At the PET-MAD-S 1.6+D3(BJ) (machine-learned potential) level, the (11-20) Cd2PCl surface [P3m1] (4.3 Å film) shows a surface energy σ of 0.3 J/m^2.
According to SevenNet-l3i5 (machine-learned potential), the (10-10) wurtzite mercury telluride surface (16.0 Å film) has a surface energy σ of 0.1 J/m^2.
According to DFT-PBEsol, the (11-20) δ-tungsten mononitride surface [P-6m2] (8.5 Å film) has a surface energy σ of 2.1 J/m^2.
At the DFT-PBE level, the (100) surface of CoNiSi2 [P21] (13.2 Å film) shows a surface energy σ of 1.8 J/m^2.
At the r2SCAN+rVV10 level, the (111) L12 Pt3Zn surface (6.7 Å film) (remark: doubtful: it includes the strain energy of another functional's geometry) shows a surface energy σ of 1.9 J/m^2.
At the MACE-MPA-0 (machine-learned potential) level, the (100) surface of NiZnAl4 [I422] (9.1 Å film) shows a surface energy σ of 1.0 J/m^2.
According to DFT-PBEsol, the (001) rock-salt scandium monoselenide surface [Fm-3m] (21.6 Å film) has a surface energy σ of 0.4 J/m^2.
According to MACE-MPA-0+D3(BJ) (machine-learned potential), the (11-20) MgCdZnO3 surface [P3m1] (6.7 Å film) has a surface energy σ of 1.2 J/m^2.
At the DFT (LDA) level, the (110) surface of zinc-blende HfC [F-43m] (10.7 Å film) (remark: doubtful: it includes the strain energy of another functional's geometry) shows a surface energy σ of 2.2 J/m^2. In experiments on HfC (phase not stated), the mean surface energy is 2.13 J/m² (1723 K, multiphase equilibrium).
According to DFT (r2SCAN), the (100) Cd3SSe2 surface [Imm2] (6.5 Å film) has a surface energy σ of 0.4 J/m^2.
According to DFT (LDA), the (11-20) LiGaGe surface [P63mc] (10.5 Å film) (remark: doubtful: it includes the strain energy of another functional's geometry) has a surface energy σ of 0.9 J/m^2.
At the DFT-PBEsol level, the (11-20) GaVC2 surface [P3m1] (5.1 Å film) shows a surface energy σ of 1.5 J/m^2.
At the PET-MAD-S 1.6+D3(BJ) (machine-learned potential) level, the (110) chalcopyrite copper gallium diselenide surface (5.9 Å film) shows a surface energy σ of 0.6 J/m^2.
According to DFT-PBEsol, the (010) calcium carbide-II surface (8.2 Å film) has a surface energy σ of 0.9 J/m^2.
According to DFT-PBE, the (110) face-centered cubic cobalt surface (12.4 Å film) has a surface energy σ of 2.4 J/m^2. In the lab, Co (Fm-3m) shows a mean surface energy of 2.282 J/m² (high temperature, near melting point).
At the Stillinger-Weber (force field) level, the (11-20) CdHgS2 surface [P3m1] (8.3 Å film) shows a surface energy σ of 0.8 J/m^2.
According to DFT-PBEsol, the (001) ZrPtSi surface [Pnma] (3.8 Å film) has a surface energy σ of 2.3 J/m^2.
According to MACE-MPA-0+D3(BJ) (machine-learned potential), the (001) Ga2Al2GeO8 surface [C2/m] (15.2 Å film) has a surface energy σ of 1.5 J/m^2.
At the PET-OMAD-S (machine-learned potential) level, the (11-20) AlBN2 surface [R3m] (5.7 Å film) shows a surface energy σ of 0.9 J/m^2.
At the PET-MAD-S 1.6 (machine-learned potential) level, the (11-20) GaAl2As2P surface [P3m1] (4.0 Å film) shows a surface energy σ of 0.7 J/m^2.
According to DFT-PBE, the (001) CrB-type niobium monoboride surface (6.3 Å film) has a surface energy σ of 3.2 J/m^2.
At the SCC-DFTB (tight binding) level, the (10-10) surface of hcp Ag [P63/mmc] (4.9 Å film) shows a surface energy σ of 1.0 J/m^2. Measurements on Ag (Fm-3m) find a mean surface energy of 1.1 J/m² (at the melting point).
At the EAM (force field) level, the (010) PtPdCu2 surface [C2/m] (4.1 Å film) shows a surface energy σ of 2.2 J/m^2.
At the AM05 level, the (11-20) rhombohedral lithium niobate surface [R3c] (10.3 Å film) (remark: doubtful: it includes the strain energy of another functional's geometry) shows a surface energy σ of 1.1 J/m^2.